{"compound": "hydroxylated monoclinic ZrO2(-111), with 4.5 bridging OH per nm²", "system": "reaction BuSH → SBu* + H* (by S-H scission; BuSH = butanethiol), 1.33 nm² cell, gas at 10 Pa", "method": "transition-state theory on optB88-vdW//r2SCAN+rVV10", "remark": "r2SCAN+rVV10 missed its lab check on sticking probabilities; includes a rearrangement of the surface", "log10 k_fwd (k_fwd in s⁻¹, adsorbed reactant) at 250 °C": 11.3}
{"compound": "clean (100) surface of TiN", "system": "reaction [C5H7O2]* + MoOCl4 → Cl* + [C5H7O2]MoOCl3* at a full inhibitor layer of acetylacetone (enol) (bound by Hacac → C5H7O2* + ½ H2; 3.4 per nm²), 10 Pa gas pressure, 1.78 nm² cell", "method": "transition-state theory on rev-vdW-DF2//r2SCAN+rVV10", "remark": "not checked against measurements; each molecule is taken to wait as the bound ion; from a constrained structure, not a true saddle; its electronic state is in doubt; the adsorbed precursor is ionized, so this holds only at about one per cell; the top may be a constrained point on the way into the layer; with estimated vibrations", "log10 k_fwd (k_fwd in s⁻¹, adsorbed reactant) at 400 °C": -6.2}
{"compound": "non-crystalline HfO2 with 6.7 surface OH groups per square nanometer", "system": "reaction O-[C4H12NSi]* + HfCl4 → O-HfCl3* + [C4H12NSi]Cl at a full inhibitor layer of bis(dimethylamino)dimethylsilane (bound by SiMe2(NMe2)2 + H* → SiC4H12N* + C2H7N; 1.7 per nm²), 10 Pa gas pressure, 1.19 nm² cell", "method": "transition-state theory on rev-vdW-DF2//r2SCAN+rVV10", "remark": "not checked against measurements; an unconfirmed saddle; one patch of a glass that a learned potential made; with estimated vibrations", "log10 k_fwd (k_fwd in s⁻¹, adsorbed reactant) at 250 °C": -14.3}
{"compound": "non-crystalline Ta2O5 with 4.7 surface OH groups per square nanometer", "system": "reaction O-[C4H12NSi]* + Ru(EtCp)2 → O-Ru(EtCp)* + [C4H12NSi]EtCp (Ru(EtCp)2 = bis(ethylcyclopentadienyl)ruthenium) at a full inhibitor layer of bis(dimethylamino)dimethylsilane (bound by SiMe2(NMe2)2 + H* → SiC4H12N* + C2H7N; 3.1 per nm²), less one molecule per cell,, 10 Pa gas pressure, 1.27 nm² cell", "method": "transition-state theory on optB88-vdW//r2SCAN+rVV10", "remark": "not checked against measurements; from a constrained structure, not a true saddle; one patch of a glass that a learned potential made; the slab has a lower form; with estimated vibrations", "log10 k_fwd (k_fwd in s⁻¹, adsorbed reactant) at 250 °C": -34.8}